DFT results

r²SCAN+SOC predicts that TaNbGe in I4mm (lattice fixed to that of TaNbSn) has a DOS near E$_{F}$ (about ±0.2 eV) of 0.463 states/eV per atom and a mean Fermi speed of 4.709 10⁵ m/s. LDA predicts that HfIn$_{3}$N$_{4}$ in Pm$\bar{3}$m (under biaxial strain of +0.8% in the (110) plane) has a DOS near E$_{F}$ (about ±0.2 eV) of 0.265 states/eV per atom. LDA predicts that ScZr5 in P-62m has a DOS near E$_{F}$ (about ±0.2 eV) of 0.774 states/eV per atom. HSE12s predicts that La$_{4}$SnGe$_{3}$ in Cm (under biaxial strain of -2% in the (010) plane) has a DOS near E$_{F}$ (about ±0.2 eV) of 0.707 states/eV per atom, an elastic strain energy of 11.00 meV/atom and a ⟨σ$_{∥}$⟩ (tension positive) of -3.108 GPa. HSE06 gives PtPbBiO$_{6}$ in P312 ((0001) in-plane biaxial strain of +2.4%, no out-of-plane cell relaxation) a DOS near E$_{F}$ (about ±0.2 eV) of 0.296 states/eV per atom, an elastic strain energy of 16.58 meV/atom and a ⟨σ$_{∥}$⟩ (tension positive) of 7.657 GPa. r2SCAN gives MgAg3B in P63/mmc a DOS near E$_{F}$ (about ±0.2 eV) of 0.152 states/eV per atom. HSE06 predicts that Y$_{2}$WMo in P4mm has a DOS near E$_{F}$ (about ±0.2 eV) of 0.701 states/eV per atom and a mean Fermi speed of 3.939 10⁵ m/s. rMS-RPBEl gives CdZnGe2Bi4 in I-4 a DOS near E$_{F}$ (about ±0.2 eV) of 0.129 states/eV per atom. r2SCAN predicts that BaLa2Au in P4mm has a DOS near E$_{F}$ (about ±0.2 eV) of 1.306 states/eV per atom, a mean Fermi speed of 2.677 10⁵ m/s, a ħω_p (directional average) of 3.266 eV, an intraband plasma frequency ω$_{p}$ (E ∥ ab) of 3.380 eV, a Drude plasma energy ħω_p along the c axis of 3.024 eV and an orientation-averaged ρλ product of 16.65 10⁻¹⁶ Ω m². BEEF-vdW predicts that LuCuSi in P6$_{3}$/mmc has a DOS near E$_{F}$ (about ±0.2 eV) of 0.310 states/eV per atom. MS2 predicts that NiAuIn in F$\bar{4}$3m has a DOS near E$_{F}$ (about ±0.2 eV) of 0.535 states/eV per atom and a mean Fermi speed of 7.700 10⁵ m/s. r2SCAN predicts that TaGaP in P4/nmm (lattice fixed to that of TaSiP) has a DOS near E$_{F}$ (about ±0.2 eV) of 0.334 states/eV per atom. r²SCAN+rVV10+SOC predicts that YCuMg$_{5}$ in P4/mmm has a DOS near E$_{F}$ (about ±0.2 eV) of 0.562 states/eV per atom. LDA predicts that In$_{2}$AlAs$_{3}$ in Cm has a DOS near E$_{F}$ (about ±0.2 eV) of 0.378 states/eV per atom. HSE12 gives Hf$_{2}$ZrN$_{2}$ in R$\bar{3}$m a DOS near E$_{F}$ (about ±0.2 eV) of 0.196 states/eV per atom. PBEsol predicts that CrCu2Pd in P4/mmm has a DOS near E$_{F}$ (about ±0.2 eV) of 0.651 states/eV per atom, a mean Fermi speed of 3.185 10⁵ m/s, a degree of spin polarisation around E$_{F}$ of 68.96 %, a shear modulus (VRH average) of 61.94 GPa, an E$_{Hill}$ of 164.9 GPa and an elastic stiffness constant C$_{11}$ of 214.1 GPa. LDA predicts that FeNi$_{4}$ in I4/m has a DOS near E$_{F}$ (about ±0.2 eV) of 1.226 states/eV per atom, a degree of spin polarisation around E$_{F}$ of -73.71 % and a largest atomic spin magnetic moment of 2.799 μB. r2SCAN gives CaAu$_{2}$InS$_{4}$ in I$\bar{4}$2m a DOS near E$_{F}$ (about ±0.2 eV) of 0.130 states/eV per atom. PBEsol predicts that Hf$_{2}$CrN$_{3}$ in Immm has a DOS near E$_{F}$ (about ±0.2 eV) of 0.301 states/eV per atom, a degree of spin polarisation around E$_{F}$ of -25.11 %, a shear modulus (VRH average) of 148.3 GPa, an E$_{Hill}$ of 374.6 GPa, a largest atomic spin magnetic moment of 2.124 μB and an isotropic Poisson ratio (VRH) of 0.263. BEEF-vdW predicts that Ti$_{4}$Mo$_{3}$Cu in Pmmm has a DOS near E$_{F}$ (about ±0.2 eV) of 1.122 states/eV per atom. OFR2 predicts that CuZn$_{2}$Ge in P6$_{3}$/mmc (lattice fixed to that of IrZn$_{2}$Ge) has a DOS near E$_{F}$ (about ±0.2 eV) of 0.316 states/eV per atom. LDA predicts that CuAl in P6/mmm has a DOS near E$_{F}$ (about ±0.2 eV) of 0.286 states/eV per atom. mBEEF predicts that SnTe in P3m1 has a DOS near E$_{F}$ (about ±0.2 eV) of 0.095 states/eV per atom. In the lab, MnSn2 (tetragonal, I4/mcm) shows an ordered moment of 2.33 μB (for Mn, 4.2 K). LDA predicts that MnSn$_{2}$ in P4/mmm (remark: not the ground state) has a DOS near E$_{F}$ (about ±0.2 eV) of 0.798 states/eV per atom, a mean Fermi speed of 4.781 10⁵ m/s, a degree of spin polarisation around E$_{F}$ of -25.40 % and a largest atomic spin magnetic moment of 3.290 μB. BLYP predicts that BaRu$_{2}$C$_{2}$ in I4/mmm (lattice fixed to that of BaFe$_{2}$C$_{2}$) has a DOS near E$_{F}$ (about ±0.2 eV) of 0.736 states/eV per atom. WC gives Co$_{4}$Ni in Immm (under biaxial strain of +2.4% in the (100) plane) a DOS near E$_{F}$ (about ±0.2 eV) of 1.167 states/eV per atom, a degree of spin polarisation around E$_{F}$ of -73.74 % and a largest atomic spin magnetic moment of 1.748 μB. r2SCAN predicts that ReRhCoSi in F-43m (on the lattice of MnRhCoSi) has a DOS near E$_{F}$ (about ±0.2 eV) of 0.814 states/eV per atom, a mean Fermi speed of 2.872 10⁵ m/s, a degree of spin polarisation around E$_{F}$ of -30.92 % and a largest atomic spin magnetic moment of 1.802 μB. HSE06 predicts that TiPtCu$_{2}$ in I4/mmm has a DOS near E$_{F}$ (about ±0.2 eV) of 0.527 states/eV per atom and a mean Fermi speed of 4.097 10⁵ m/s. HSE06 gives Mg$_{3}$Sc$_{3}$Pt$_{2}$ in P$\bar{6}$2m (remark: doubtful) a DOS near E$_{F}$ (about ±0.2 eV) of 0.434 states/eV per atom. HSE06 predicts that MgRh$_{5}$ in R32 (under biaxial strain of +1.2% in the (0001) plane) has a DOS near E$_{F}$ (about ±0.2 eV) of 0.927 states/eV per atom, an elastic strain energy of 4.329 meV/atom and a ⟨σ$_{∥}$⟩ (tension positive) of 4.446 GPa. PBEsol predicts that Cs$_{2}$MnI$_{5}$Br in I4mm has a DOS near E$_{F}$ (about ±0.2 eV) of 0.199 states/eV per atom, a degree of spin polarisation around E$_{F}$ of 29.64 %, a shear modulus (VRH average) of 5.77 GPa, an E$_{Hill}$ of 14.80 GPa, an elastic stiffness constant C$_{11}$ of 20.84 GPa and an elastic stiffness constant C$_{12}$ of 3.57 GPa. PBEsol gives TaMo$_{2}$C in P6$_{3}$/mmc a DOS near E$_{F}$ (about ±0.2 eV) of 0.743 states/eV per atom, an elastic stiffness constant C$_{11}$ of 376.6 GPa, an elastic stiffness constant C$_{12}$ of 225.6 GPa, an elastic stiffness constant C$_{13}$ of 163.8 GPa, an elastic stiffness constant C$_{33}$ of 440.7 GPa and an elastic stiffness constant C$_{44}$ of -7.66 GPa.